Calculated properties

Q: What does r²SCAN give for Ag1 Cr8 Cu3 Se16 [R3m, rhombohedral]?
A: The shortest Cu–Se bond length is 2.37 Å, the shortest Cr–Se bond length is 2.50 Å and the shortest Ag–Se bond length is 2.52 Å.

Q: What does r2SCAN+rVV10 give for As1 Ca1 Na1 [F-43m, cubic]?
A: The shortest Ca–As bond length is 2.98 Å and the shortest Na–As bond length is 2.98 Å.

Q: What does r2SCAN+rVV10 give for Ba2 Ca1 Sr3 Te6 [C2/m, monoclinic]?
A: The shortest Ca–Te bond length is 3.29 Å, the shortest Sr–Te bond length is 3.30 Å and the shortest Ba–Te bond length is 3.41 Å.

Q: What does r2SCAN+rVV10 give for Ag1 Rb1 S1 [Cmcm, orthorhombic]?
A: The shortest Ag–S bond length is 2.36 Å and the shortest Rb–S bond length is 3.38 Å.

Q: What does r²SCAN give for Ca5Ag2Si2 [Cmce]?
A: The Si–Si nearest-neighbor distance is 2.44 Å, the shortest Ca–Ag bond length is 3.12 Å and the shortest Ca–Si bond length is 3.12 Å.

Task: estimate the r²SCAN result for Ag2 In1 Sr3 [P4/mmm, tetragonal].
Answer: shortest Sr–Ag bond length 3.38 Å and shortest Sr–In bond length 3.50 Å

Task: estimate the r²SCAN result for Al1 Pt2 Sc4 [R-3m, rhombohedral].
Answer: shortest Sc–Pt bond length 2.76 Å and shortest Sc–Al bond length 2.89 Å

Task: estimate the r2SCAN+U+rVV10 result for Cd3 I8 Mn1 [R-3m, rhombohedral].
Answer: shortest Mn–I bond length 2.93 Å and shortest Cd–I bond length 2.98 Å